{"formula": "PbSnCu5", "sg": "P4/mmm, #123", "xc": "r²SCAN", "N(E) within ~0.2 eV of EF [states/eV per atom]": 0.298}
{"formula": "Ag2Mg2Sr", "sg": "I4/mmm, #139", "xc": "HSE", "average volume per atom [Å³/atom]": 25.5}
{"formula": "Heusler AlPt2Sc", "xc": "PET-OMAD-S (machine-learned potential)", "C11 [GPa]": 157.1, "C12 [GPa]": 163.1, "C44 [GPa]": 29.89}
{"formula": "SrAsH", "sg": "R3m, #160", "case": "+0.75% (0001) biaxial strain", "xc": "r²SCAN", "electron effective mass m* [m₀]": 0.38}
{"formula": "Hf3Ta2AlC2", "sg": "P3m1", "xc": "r²SCAN", "average volume per atom [Å³/atom]": 16.1}
{"formula": "Ga5RuU", "sg": "P4/mmm, #123", "xc": "HSE", "remark": "not the ground state; doubtful: it includes the strain energy of another functional's geometry", "enthalpy of formation [eV atom⁻¹]": -0.53}
{"formula": "Gd2BaSe3", "sg": "C2/m, #12", "case": "-0.8% (100) biaxial strain", "xc": "GGA-PBEsol", "largest Ba–ligand distance in the first coordination shell [angstrom]": 3.182, "perpendicular strain ε⊥ along the (100) normal [%]": 0.759}
{"formula": "ordered InSb0.6As0.4", "sg": "C2, #5", "xc": "r2SCAN+D3(BJ)", "remark": "doubtful: it includes the strain energy of another functional's geometry", "enthalpy of formation [eV atom⁻¹]": -0.27}
{"formula": "hexagonal magnesium diboride", "xc": "LDA", "N(E) within ~0.2 eV of EF [states/eV per atom]": 0.233, "Fermi-surface average of vF [10⁵ m/s]": 8.420}
{"formula": "Bi2S2Se", "sg": "R3m, #160", "xc": "LDA", "remark": "doubtful: the gap is so narrow that the bands may be inverted", "electron effective mass m* [m₀]": 0.28}
{"formula": "GaNiZr4N2", "sg": "P-6m2, #187", "case": "+0.75% (0001) biaxial strain", "xc": "SOGGA", "average volume per atom [Å³/atom]": 15.1}
{"formula": "HfFe4Cu", "sg": "F-43m", "xc": "LDA", "enthalpy of formation [eV atom⁻¹]": -0.18}
{"formula": "Hf2Ir2Co2InGa", "sg": "P-4m2", "xc": "PET-OMat-S (machine-learned potential)", "enthalpy of formation [eV atom⁻¹]": -0.55}
{"formula": "magnesium chloride", "case": "freestanding sheet, biaxially strained in plane by +0.5%", "xc": "HSE", "calculated VBM–CBM gap [eV]": 7.47}
{"formula": "ZnPb2MgS4", "sg": "I-4, #82", "xc": "PET-OMat-S (machine-learned potential)", "remark": "doubtful: it relaxed to a cell whose proportions differ from the given one's by over 8%", "lowest zone-center optical phonon frequency (negative if imaginary) [cm⁻¹]": 38.83}
{"formula": "GdZn2SiGe", "sg": "I4mm", "xc": "r²SCAN", "magnetization M [μB/atom]": 1.42}
{"formula": "FeMnPtAu5", "sg": "Pmm2", "xc": "r²SCAN", "K0 [GPa]": 153}
{"formula": "GaIn3Se3S", "sg": "Cm, #8", "case": "+2% biaxial strain in (100), no Poisson relaxation", "xc": "r2SCAN+D3(BJ)", "electron effective mass m* [m₀]": 0.13}
{"formula": "GaSCl", "sg": "Amm2", "case": "+1.5% biaxial strain in the (001) plane", "xc": "SCAN+rVV10", "reciprocal of the direction-averaged inverse hole effective mass [m₀]": 1.654, "elastic strain energy [meV per atom]": 1.931, "average in-plane stress (tensile positive) [GPa]": 0.856}
{"formula": "MgLi2Ge", "sg": "F-43m, #216", "xc": "PBEsol0", "calculated VBM–CBM gap [eV]": 1.07}
{"formula": "RhB2", "sg": "Pmmn, #59", "xc": "GGA-PBEsol", "average volume per atom [Å³/atom]": 9.1}
{"formula": "In3Pd2RhY2La", "sg": "Amm2, #38", "xc": "LDA", "average volume per atom [Å³/atom]": 21.1}
{"formula": "Ba2TlNbO6", "sg": "R-3", "case": "+1.6% uniaxial strain along [0001]", "xc": "MACE-MPA-0 (machine-learned potential)", "average volume per atom [Å³/atom]": 15.8}
{"formula": "C6H9N5Pd", "sg": "P-1", "xc": "HSE06+D3(BJ)", "calculated smallest valence-to-conduction band gap at the same k-point [eV]": 4.795}
{"formula": "1T-PtSe2", "sg": "P-3m1", "xc": "HSE", "calculated VBM–CBM gap [eV]": 0.00, "observed": "PtSe2 (1T, P-3m1): band gap 0.62 eV (film, bilayer, scanning tunneling spectroscopy)"}
{"formula": "Ge3Bi2Te6", "sg": "R-3m", "xc": "r2SCAN+rVV10", "enthalpy of formation [eV atom⁻¹]": -0.13, "observed": "formation enthalpy -234 kJ/mol"}
{"formula": "IrLa4O7", "sg": "C2/m, #12", "xc": "SevenNet-0 (machine-learned potential)", "shear modulus (VRH average) [GPa]": 38.29, "Young's modulus (Voigt–Reuss–Hill average) [GPa]": 102.4, "Poisson's ratio from the Hill-averaged bulk and shear moduli": 0.338, "isotropic aggregate VP [km s⁻¹]": 4.542, "speed of sound (shear waves, polycrystal) [km s⁻¹]": 2.249, "elastic Debye temperature θD [K]": 300.1}
{"formula": "TaLaBa2O6", "sg": "R-3, #148", "xc": "BLYP", "calculated VBM–CBM gap [eV]": 3.68}
{"formula": "CH7P7O4", "sg": "Pc, #7", "xc": "HSE06+D3(BJ)", "calculated VBM–CBM gap [eV]": 2.00}
{"formula": "AgMo", "sg": "Pmma, #51", "xc": "EAM (force field)", "K0 [GPa]": 137}
{"formula": "hexagonal SrNiO3", "sg": "P63/mmc", "case": "+1.6% biaxial strain in the (11-20) plane", "xc": "r²SCAN", "remark": "doubtful", "reciprocal of the direction-averaged inverse hole effective mass [m₀]": 3.796}
{"formula": "Pt3Ta", "sg": "Pm-3m, #221", "case": "+2% (110) biaxial strain", "xc": "HSE", "N(E) within ~0.2 eV of EF [states/eV per atom]": 0.882, "Fermi-surface average of vF [10⁵ m/s]": 3.396}